| Compound | Symmetry | Case | Theory | Remark | Substitution energy [eV] |
|---|---|---|---|---|---|
| HfTiGe2O8 | Pm | N substituting for O (site 7 of 8), 1 in 32 | DFT (PBEsol) | - | 4.5 |
| Rb4Au2SbBi | Amm2 | Mn substituting for Au, 1 in 8 | hybrid DFT (HSE06) | doubtful: it includes the strain energy of another functional's geometry | 1.2 |
| ordered Hf0.625Zr0.375C | P3m1, no. 156 | point defect W_Zr (site 2 of 3), substitution level 1/9 | PET-OMat-S (machine-learned potential) | - | 1.3 |
| PdTeI | P4_2/mmc, no. 131 | point defect Br_Te, substitution level 1/8 | optB86b-vdW | doubtful: it includes the strain energy of another functional's geometry | -0.1 |
| calcium nickel oxide (CaNi4O8) | R-3m, no. 166 | point defect Co_Ni (site 1 of 2), substitution level 1/8 | DFT (r2SCAN) | doubtful: it includes the strain energy of another functional's geometry | -0.7 |
| Y3Pt2AuZn3 intermetallic | P31m, no. 157 | point defect Ni_Pt, substitution level 1/6 | DFT (r2SCAN) | - | 2.0 |
| titanium nitride (Ti4N5) | I4/m, no. 87 | point defect W_Ti, substitution level 1/16 | DFT (PBEsol) | - | 2.1 |
| stannite Cu2HgSnTe4 | - | point defect Ge_Hg, substitution level 1/4 | DFT (r2SCAN) | doubtful | 0.9 |
| LiNbO3-type ZnSnO3 | - | point defect Sc_Zn, substitution level 1/8 | DFT (LDA) | doubtful: it includes the strain energy of another functional's geometry | -4.5 |
| YAlO3 | Pnma | C substituting for O (5-fold site), 1 in 24 | DFT (r2SCAN) | - | 9.3 |
| VMo4GeSi2 | C2/c, no. 15 | point defect Zn_Ge, substitution level 1/4 | hybrid DFT (HSE06) | - | 0.1 |
| PdSO4 | C2/c, no. 15 | point defect P_O (site 2 of 2), substitution level 1/32 | WC | doubtful: it includes the strain energy of another functional's geometry | 2.6 |
| rhodium silver telluride (RhAgTe4) | P2/m, no. 10 | point defect Cu_Ag, substitution level 1/4 | DFT (r2SCAN) | - | -0.1 |
| enargite-type Cu3PS4 | - | point defect Hg_Cu (site 1 of 2), substitution level 1/12 | mBEEF | doubtful: it includes the strain energy of another functional's geometry | 1.9 |
| Y2PdGa intermetallic | P2_1/m, no. 11 | point defect Au_Pd, substitution level 1/8 | PET-OMat-S (machine-learned potential) | - | 0.0 |
| Sc4IrPd3 intermetallic | P4/mmm, no. 123 | point defect Ag_Pd (14-fold site), substitution level 1/12 | DFT (PBEsol) | doubtful | 1.3 |
| titanium aluminum carbide (Ti3AlC) | R-3m, no. 166 | point defect Tl_Al, substitution level 1/7 | DFT (LDA) | doubtful: it includes the strain energy of another functional's geometry | 0.3 |
| Cu2ZnGeTe4 | I-4, no. 82 | point defect P_Cu (site 2 of 2), substitution level 1/8 | optPBE-vdW | doubtful: it includes the strain energy of another functional's geometry | 2.0 |
| CmSe2 | P4/nmm, no. 129 | point defect As_Se (8-fold site), substitution level 1/16 | DFT (PBEsol) | - | 0.1 |
| WFeIr6 | P4/mmm | Au substituting for Ir (site 2 of 2), 1 in 24 | PET-OMat-S (machine-learned potential) | - | 1.2 |
| bismuth arsenide (Bi4As3) | R-3m, no. 166 | point defect Sb_Bi (3-fold site), substitution level 1/16 | DFT (r2SCAN) | doubtful: the cells may differ in a second way, such as a distortion that only some of them made, so their differences needn't come from the stated change | -0.1 |
| Pt5S5Se3Te2 | P3m1, no. 156 | point defect I_Se (site 1 of 3), substitution level 1/9 | DFT (r2SCAN) | doubtful: it includes the strain energy of another functional's geometry | 0.7 |
| h-WO3 | P6_3/mcm, no. 193 | point defect N_O (next to 1 W), substitution level 1/18 | SCAN+rVV10 | doubtful: it includes the strain energy of another functional's geometry | 4.8 |
| Mg2Hg4Se3Te3 | P1, no. 1 | point defect Cd_Hg (site 3 of 4), substitution level 1/12 | PET-OMat-S (machine-learned potential) | - | -0.7 |